Simulation summary

crystal  space group  case  method  remark  result
Au3Pt  Pmm2  Ni substitutional on Au (Ni_Au) (site 1 of 3), 1-in-24 replacement  DFT (r2SCAN)  -  N(E) within ~0.4 eV of EF 0.521 states/eV per atom
Ba2CuO2F2  I4/mmm  neutral O interstitial, 35-atom cell, from the pure elements  SevenNet-0 (machine-learned potential)  -  formation energy 0.44 eV
Li6S2Se (101)  I4/mmm  film 7.9 angstroms in thickness  PET-OMat-S (machine-learned potential)  -  surface energy per unit area 0.42 J/m^2
SnLaSe  P4/nmm  -  hybrid DFT (HSE06)  doubtful: it includes the strain energy of another functional's geometry  heat of formation -1.50 eV atom⁻¹
InMg2SrGe (100)  I4mm  film 6.8 angstroms in thickness  DFT (PBEsol)  -  surface energy per unit area 0.90 J/m^2
Cu2PtSc4Mg (10-10)  R-3m  film 5.4 angstroms in thickness  DFT (PBEsol)  -  surface energy per unit area 1.45 J/m^2
YbOs2  P63/mmc  Y substituting for Yb, 1 in 12  DFT (PBEsol)  -  substitution energy E_sub -0.41 eV
ordered Hf1.5Ti0.5MoC2N  C2  -  MACE-MPA-0 (machine-learned potential)  -  heat of formation -0.94 eV atom⁻¹
Cu2CaO3  Pmmn  Zn substitutional on Ca (Zn_Ca), 1-in-8 replacement  DFT (PBEsol)  -  N(E) within ~0.4 eV of EF 0.282 states/eV per atom
ScYAsTe  R3m  -  HSEsol  -  calculated band gap Eg 0.00 eV
Ni3Pt3Fe (11-20)  R3m  film 5.3 angstroms in thickness  PET-OMat-S (machine-learned potential)  -  surface energy per unit area 2.19 J/m^2
SnCo2Mn  P4/mmm  Ge substitutional on Sn (Ge_Sn), x_Ge = 25%  DFT (r2SCAN)  -  N(E) within ~0.4 eV of EF 0.615 states/eV per atom; spin polarization P close to the Fermi level 3.41 %; total spin magnetic moment of the cell 20.22 μ_B; highest spin magnetic moment among all atomic sites 3.367 μ_B
ordered Hf0.5Zr1.5VN3  P-1  neutral vacancy on the Zr sublattice (v_Zr) (site 2 of 2), 24 atoms per supercell, pure elements as reference  DFT (r2SCAN)  -  formation energy 1.65 eV
GaPdRh  I4mm  -  DFT (r2SCAN)  -  N(E) within ~0.2 eV of EF 0.507 states/eV per atom; mean magnitude of the group velocity on the Fermi surface 5.806 10⁵ m/s
AuAgCaGeS2Se2  C2  -  DFT (r2SCAN)  doubtful: the cell and its end members may not have kept one structure  excess enthalpy over a mechanical mixture of C2 CaAu2GeS2Se2 and C2 CaAg2GeS2Se2 6.220 meV atom⁻¹
Al3NiRh2  P4/mmm  -  DFT (PBEsol)  -  N(E) within ~0.4 eV of EF 0.391 states/eV per atom; Voigt–Reuss–Hill shear modulus 86.15 GPa; Young's modulus (Voigt–Reuss–Hill average) 225.7 GPa; elastic stiffness coefficient c11 288.2 GPa; elastic stiffness coefficient c12 139.7 GPa; elastic stiffness coefficient c13 170.8 GPa